DFT results

compound, system, functional, remark, result
the reaction Ru(CH2CHCH2)2(cod)* + O* → Ru(cyclo[CCH2CH2CHCHCH2CH2CH])(CH2CHCH2)2* + OH* on Ru(0001), "cod: 1,5-cyclooctadiene", harmonic transition-state theory on rev-vdW-DF2, this method missed its lab check on barriers, "log10 of the forward rate constant in s⁻¹ (200 °C, per site at unit coverages) -0.5; log10 of the forward rate constant in s⁻¹ (300 °C, per site at unit coverages) 1.9; log10 of the forward rate constant in s⁻¹ (400 °C, per site at unit coverages) 3.5; log10 of the backward rate constant in s⁻¹ (300 °C, per site at unit coverages) -14.8"
dissociation of adsorbed MoF6 into adsorbed MoF5 and F on Zn-precovered Mo(110) (14.3 Zn atoms per nm²), lateral cell area: 1.12 nm², harmonic transition-state theory on rev-vdW-DF2, "this method missed its lab check on clean surfaces' barriers; DFT didn't follow the whole path; may be too fast, as any rise to the separated fragments isn't counted", log10 of the forward rate constant in s⁻¹ (200 °C) 3.0; log10 of the forward rate constant in s⁻¹ (300 °C) 4.6; log10 of the forward rate constant in s⁻¹ (400 °C) 5.6; log10 of the reaction probability per collision from the gas (300 °C) 0.0
reaction Rh(acac)(cod)* → Rh(cyclo[CH2CH2CHCHCH2CHCHCH])(acac)* + H* on Rh(111) precovered with 10.2 Si per nm², "1.57 nm² cell, acac: acetylacetonate, cod: 1,5-cyclooctadiene", harmonic transition-state theory on r²SCAN+rVV10//rev-vdW-DF2, "the same calculation in rev-vdW-DF2 missed its lab check on clean surfaces' barriers; a bond is so stretched that an adsorbate may be little more than its pieces; an adsorbed state may be short-lived; the barrier may be far too high, as the path may not begin at the reactant's lowest pose; the surface itself rearranges; only an estimate, as no saddle converged; the slab's lower magnetic state isn't used; may be too fast, as any rise to the separated fragments isn't counted", log10 of the forward rate constant in s⁻¹ (200 °C) 0.4; log10 of the forward rate constant in s⁻¹ (300 °C) 2.6; log10 of the forward rate constant in s⁻¹ (400 °C) 4.2